DFT results

In$_{5}$Zn [No. 51] | PBEsol | formation energy: 0.0 eV per atom